Computed values

When Ni on N's site in Nb4N3 (I4/mmm) (the lowest of the inequivalent sites) is calculated with RPBE on r2SCAN geometries (remark: not checked against measurements), the defect formation energy of dissolved Ni, chemical potentials set by bulk Ni and N2 is 4.24 eV. We ran rev-vdW-DF2 on the band of the O-H stretch of hydrogen-bonded OH bonded to two Hf (2 modes per cell) at the reacting site before the step O-H* + ZrCl4 → O-ZrCl3* + HCl on hydroxylated monoclinic HfO2(-111), with 2.3 terminal OH and 2.3 bridging OH per nm² (1.3 nm² cell) (remark: not checked against measurements) and found that its IR intensity per cell from the dynamic dipole normal to the surface is 73 km/mol. We ran r2SCAN+rVV10 on rescaled PBEsol geometries on adsorbed atomic B on the (0001) surface of Ru (P63/mmc) (unreconstructed, with the A step (close-packed, with a square microfacet), on the vicinal (01-19) surface with terraces 10.5 Å wide on average, between A and B steps in turn, one B per 8.1 Å of step) (remark: this method missed its lab check) and found that its E_terrace − E_step (total energies at the most stable site of each kind, positive if the step is preferred) is 0.77 eV, its shift in step-edge energy per unit length for terrace-to-step transfer of boron is -95 meV/Å, its log10 enrichment factor of the preferred step site over the preferred terrace site from dilute-limit Boltzmann statistics at 25 °C is 13.0, its log10 enrichment factor of the preferred step site over the preferred terrace site from dilute-limit Boltzmann statistics at 200 °C is 8.2 and its log10 enrichment factor of the preferred step site over the preferred terrace site from dilute-limit Boltzmann statistics at 400 °C is 5.7. When the band of the bend of SiH bonded to Ge and two Si (mixed with the bend of SiH bonded to three Si; 3 modes per cell) beside the reacting site before the step SiH2Cl2(g) → SiHCl2* + H* (at two bonded surface atoms (bare Ge and bare Ge)) on otherwise H-covered Si(110) (1.3 nm² cell) is calculated with DFT-PBEsol (remark: not checked against measurements; rough, from few k-points), the integrated IR absorption intensity per cell, summed over both in-plane polarisations is 830 km/mol. When the gas-phase ion-pair formation e⁻ + WCl5(NMe3) → WCl5⁻ + NMe3⁺ + e⁻ is calculated with PBE0-D3(BJ)//ωB97X-D3(BJ) (remark: not checked against measurements), the thermodynamic energy threshold E_thr at 0 K is 5.30 eV. We ran DD-PBE0 on HSE06 geometries on a fluorine-for-nitrogen substitution complexed with an arsenic-for-nitrogen substitution (FN–AsN) in gallium nitride (charge +1, spin 1/2, about C1 symmetry, nucleus: N with 4 Ga at 1.92 to 1.96 Å, 3.37 Å from the atom with the most spin, mean of 2 alike) (remark: this charge is never the stable one) and found that its isotropic part of the nitrogen-14 hyperfine tensor is 19.3 MHz, its ¹⁴N anisotropic hyperfine constant b (A∥ = a + 2b) is 3.07 MHz and its atomic spin population (Voronoi partitioning) is 0.065 electrons. When a chromium-for-indium substitution (CrIn) in cubic indium oxide (indium site of point symmetry C2, charge-neutral, total spin moment 3 μB per defect) is calculated with DFT-HSE06, the interatomic separation r(Cr-O) for the 2 O atoms closest to Cr is 2.02 angstrom, the radial force constant kr between Cr and each of its 2 nearest O neighbours is 3.1 eV/Å², the d(Cr–O) for the 3rd–4th nearest O atoms is 2.07 angstrom, the k_stretch(Cr–O) for the 3rd–4th nearest O is 2.0 eV/Å², the 5th to 6th shortest Cr–O interatomic distance is 2.09 angstrom and the k_stretch(Cr–O) for the 5th–6th nearest O is 0.8 eV/Å². When an added O atom (bonded to 1 H at 0.96 Å and 1 Si at 1.64 Å with an angle of 122°; 1.2 Å into the amorphous Si3N4 from the interface at the N face (000-1) of GaN) at a Si dangling bond (backed by three N) with added OH (charge 0; 1.4 Å into the amorphous Si3N4 from the interface at the N face (000-1) of GaN) in a stack of GaN with Si3N4 films on its polar faces is calculated with HSE06 ΔSCF (remark: atoms' shifts narrowly missed their lab check; one small model of the interface), the O 1s core-level energy below the GaN valence band maximum, with one-point calibration to experiment is 529.85 eV. When Au on Y's site in YAl3N4 (Cm) (an ordered alloy) is calculated with DFT-r2SCAN (remark: the spin is unsure), the N_unpaired (q = +2) is 0.0, the N_unpaired (q = 0) is 2, the N_unpaired (q = -1) is 1, the N_unpaired (q = -2) is 0.0, the local magnetic moment on the Au atom in charge state 0, within its PAW sphere is 0.49 μB and the local magnetic moment on the Au atom in charge state -1, within its PAW sphere is 0.25 μB. When the reaction Ti(N(CH3)2)4* → Ti(N(CH3)2)3* + N(CH3)2* on Si/Ti-terminated Ti5Si3(0001) is calculated with rev-vdW-DF2 (remark: this method puts whole depositions too far uphill; the program warned about an electronic state), the reaction energy at infinite separation of the adsorbed species is -1.27 eV. When Co(EtCp)2 adsorbed on Si-terminated CoSi2(111) precovered with 8.1 H per nm² (simulation cell of 1.49 nm² in the surface plane) is calculated with rev-vdW-DF2 (remark: this method missed its lab check on clean surfaces; includes a transfer of charge that depends on the cell, and is probably overstated; the layer has a lower arrangement that the search missed; it binds differently on the clean surface), the change in adsorption energy relative to the clean surface (positive = weaker binding) is 0.38 eV. We ran DFT-r2SCAN on H diffusion along the Σ3 (112)[1-10] symmetric tilt grain boundary in bcc Mo (remark: this method missed its lab check) and found that its energy penalty for substitutional occupancy by H relative to its most stable state there is 2.21 eV and its interstitial hydrogen energy relative to the most stable hydrogen state there is 0.00 eV. We ran PBEsol on HSE06 geometries on a substitutional mercury dopant (HgC) in diamond (carbon) (charge -1, spin 1/2, about C3v symmetry, nucleus: C with 4 C at 1.52 to 1.55 Å, 2.28 Å from the atom with the most spin, mean of 3 alike) (remark: a mean over unlike nuclei or directions) and found that its carbon-13 contact hyperfine coupling is 29.8 MHz, its anisotropic ¹³C HFC A_aniso (A∥ = A_iso + 2A_aniso) is 3.70 MHz and its atomic spin population (Voronoi partitioning) is 0.030 electrons. When the band of the Si-O stretch of OH bonded to Hf and Si (mixed with the motion of the slab's own bonds; one mode per cell) at the reacting site after the step B-O-H* + HfCl4 → B-O-HfCl3* + HCl (earlier: BCl3 binds at O-H and loses Cl as HCl, then H2O replaces the grafted group's Cl with OH, releasing HCl (twice)) on Q³ α-cristobalite SiO2(101) surface (4.9 SiOH nm⁻²) (lateral cell size 1.6 nm²) is calculated with DFT-PBEsol (remark: the product may have lower forms), the d_avg of the bonds involved in the stretching mode is 1.663 angstrom. We ran PBEsol on HSE06 geometries on vanadium (V, which isn't a vacancy) on Si's site next to interstitial F in 4H-SiC (P63mc) (4H polytype, charge -2, spin 1, on the hexagonal site of Si, about Cs symmetry, nucleus: V with 1 F at 1.92 Å and 4 C at 2.03 to 2.09 Å, part of the defect and with the most spin) and found that its atomic spin population (Voronoi partitioning) is 1.653 electrons. When cleavage on the (10-10) plane of rhenium (P63/mmc) (split where the atomic layer spacing is 1.59 Å) is calculated with DFT-r2SCAN (remark: in r2SCAN the structure is unstable, or nearly so, even before it's strained), the cohesive stress at a rigid separation of 0.15 Å is 26.7 GPa, the cohesive stress at a rigid separation of 0.3 Å is 39.3 GPa, the cohesive stress at a rigid separation of 0.45 Å is 42.0 GPa, the cohesive stress at a rigid separation of 0.5 Å is 42.0 GPa, the cohesive stress at a rigid separation of 0.6 Å is 41.6 GPa and the cohesive stress at a rigid separation of 0.8 Å is 37.3 GPa. We ran r2SCAN+rVV10 on a 4-atom Mn cluster on Cu(100) (lowest form found, unreacted with the surface) (remark: this method missed its lab check) and found that its cluster binding energy per atom vs. separated adatoms on the surface (positive = bound) is 0.26 eV, its adatom detachment energy (one atom, final state an isolated adatom) is 0.43 eV, its per-atom atomisation energy of the adsorbed cluster into gas-phase atoms, leaving the clean slab is 3.08 eV and its reaction energy for dissociation into adsorbed fragments of 2 and 2 atoms is 0.45 eV. When a lone Nb adatom on stepped Rh(111) at the B step (triangular microfacet) is calculated with transition-state theory on RPBE with PBEsol's prefactor (remark: the same calculation in r2SCAN+rVV10 missed its lab check on barriers; the adatom is metastable, as it's lower once it enters or rearranges the surface), the periphery-diffusion hopping rate per path along the foot of the step at 25 °C is 1.6e+06 s⁻¹, the periphery-diffusion hopping rate per path along the foot of the step at 100 °C is 2.5e+07 s⁻¹, the periphery-diffusion hopping rate per path along the foot of the step at 250 °C is 5.8e+08 s⁻¹ and the periphery-diffusion hopping rate per path along the foot of the step at 400 °C is 3.3e+09 s⁻¹. When initially bare Ag(111), after adsorbing 6.9 H per nm² (0.86 nm² cell) is calculated with r2SCAN+rVV10, the avg. Bader charge of H(ads) (fcc hollow, bound to 3 Ag) is -0.23 e and the d_avg(H–Ag) for fcc-hollow H adatoms each bound to 3 Ag is 1.902 angstrom. When the reaction Si-C + HBr → Si-Br + H-C of one molecule with one Si-C bond in non-crystalline silicon oxycarbide containing 9 atom % C but no H (simulation cell Si42C10O64) (single site chosen for low TS energy, bond length: 1.88 Å, attacked Si coordination: 2 O + 2 C, leaving C coordination: 4 Si, angles to the bond at that C: 87°, 109°, 139°) is calculated with transition-state theory on r2SCAN+rVV10 (remark: not checked against measurements; the glass is a bond-switching model; rough, as the saddle's unstable mode wasn't resolved; no tunnelling or back reaction), the common logarithm of the preexponential factor A in s⁻¹ (T = 900 °C, zero-point contribution included) is 11.4. We ran RPBE on r2SCAN geometries on dissolved K in tantalum carbide (Fm-3m) (Δμi ≤ 0 and vacancy E_f ≥ 0 as the only bounds on the rich limits, no limits from other compounds) (remark: the same calculation in r2SCAN missed its lab check) and found that its equilibrium Ea for Ta-vacancy-assisted diffusion from the ground-state site, Ta-rich is 7.66 eV and its equilibrium Ea for Ta-vacancy-assisted diffusion from the ground-state site, C-rich is 7.25 eV. When extra F atom at an interstitial site in an Ru(0001)/a-HfO2/Ru(0001) sandwich (distance 7.4 Å to the electrode's outermost atomic plane, interface 1, in the a-HfO2 layer, 10.5×10¹³ cm⁻²) is calculated with LAK (remark: one site in one model; includes another atom's leaving its site), the number of electrons the electrode gains from the defect, from Bader analysis is -0.61 and the charge state of the F atom by Bader charge partitioning is -0.81 e. We ran ωB97M-V//r2SCAN+rVV10 on the reaction Ga(C2H5)3(g) → Ga(C2H5)2* + C2H5* (dissociative adsorption; Ga(C2H5)2 goes to the Sb atom and C2H5 to the Al atom) at two bonded surface atoms (bare Al and bare Sb) on unpassivated clean AlSb(110) surface (1.61 nm² slab cell) (remark: r2SCAN+rVV10 missed its lab check on barriers) and found that its Ea (relative to the adsorbed state) is -0.01 eV, its saddle-point energy relative to the separated reactants is -1.32 eV, its reverse activation energy is 0.49 eV and its Ea,overall (largest energy increase from any state to a later one) is 0.00 eV. We ran HSE06 on r2SCAN geometries on an O atom (bonded to 2 Ga and 1 Zn; 3.61 Å from the defect) at interstitial H (charge -1; as H on metal; nearest metals Ga at 1.6 Å, Ga at 2.1 Å, In at 3.1 Å, Ga at 3.3 Å and Ga at 3.4 Å) in amorphous oxide with a metal composition of In:Ga:Zn = 1:4:1 (remark: such values missed their lab check; a learned potential made the glass; usually not the lowest form at this charge; includes a lasting rearrangement of the glass) and found that its NQCC C_Q for ¹⁷O is 5.82 MHz.